Simulation summary

Cs2CeAs2O6 (space group C2/m) / r2SCAN+rVV10 shifted to the HSE06 gap / n∞: 1.98 / ion-clamped dielectric constant: 3.90 / n at 589 nm: 2.12 / long-wavelength Δn: 0.187 / birefringence value (Δn) at λ = 589 nm: 0.249 / energy at which direct absorption first reaches 1 per micrometre: 2.72 eV
RaHAt (space group P4/nmm, No. 129) / r2SCAN shifted to the HSE06 gap + SOC / n∞: 2.16 / ion-clamped dielectric constant: 4.66 / n at 589 nm: 2.26 / long-wavelength Δn: 0.010 / birefringence value (Δn) at λ = 589 nm: 0.018 / Abbe number: 15
wurtzite-derived manganese germanium nitride / r2SCAN shifted to the HSE06 gap / n∞: 2.36 / ion-clamped dielectric constant: 5.58 / n at 589 nm: 2.46 / long-wavelength Δn: 0.023 / birefringence value (Δn) at λ = 589 nm: 0.031 / Abbe number: 19
C₇H₁₆N₂O₄ (space group P2₁, No. 4) / r2SCAN+rVV10 shifted to the HSE06 gap / n∞: 1.56 / ion-clamped dielectric constant: 2.43 / n at 589 nm: 1.57 / long-wavelength Δn: 0.031 / birefringence value (Δn) at λ = 589 nm: 0.033 / Abbe number: 66